r2SCAN run on CoPSe (P21/c, #14), (100) surface, 16.6 Å thin film finished: electron affinity = 4.66 eV
HSE03 run on Nb3WMo6 (P21/m, #11), (010) surface, 9.0 Å thin film (remark: doubtful: it includes the strain energy of another functional's geometry) finished: surface energy = 3.03 J/m²
PBEsol run on La3In3Ga (P-1, #2), point defect V_La (q = 0) (8-fold site), supercell size: 28 atoms, reference: pure elements finished: defect formation energy = 2.84 eV
PBEsol run on Ba2In (Pnma, #62), (010) surface, 8.8 Å thin film finished: surface energy = 0.49 J/m²
r2SCAN run on Zn3Se2Te (F222, #22) finished: volume = 24.4 Å³ per atom
PBEsol run on Cu3SnSb (P21/m, #11) finished: volume = 16.7 Å³ per atom
PBEsol run on ordered GaP0.375As0.5Sb0.125 (Pm, #6), point defect V_Ga (q = 0) (site 3 of 8), 32 atoms/cell finished: calculated gap between filled and empty levels = 0.000 eV
r2SCAN run on Z phase (NbCrN) finished: density of states within about 0.4 eV of the Fermi level = 0.363 states/eV per atom
r2SCAN run on Fe8Co7Ni (I4/mmm, #139), point defect V_Co (q = 0) (site 4 of 4), 32 atoms/cell finished: density of states within about 0.4 eV of the Fermi level = 0.559 states/eV per atom, spin polarisation near the Fermi level = -52.36 %, net spin moment of the cell = 73.64 μB, largest spin moment on one atom = 3.160 μB
HSE06 run on Zr4CoPt (I422, #97), (100) surface, 13.0 Å thin film (remark: doubtful: it includes the strain energy of another functional's geometry) finished: surface energy = 1.86 J/m²
SOGGA run on KPtF6 (R-3m, #166), (11-20) surface, 11.4 Å thin film finished: density of states within about 0.2 eV of the Fermi level = 1.485 states/eV per atom
PBEsol run on CaAu4Cd2 (I4/mmm, #139), (100) surface, 7.1 Å thin film (remark: doubtful) finished: density of states within about 0.2 eV of the Fermi level = 0.382 states/eV per atom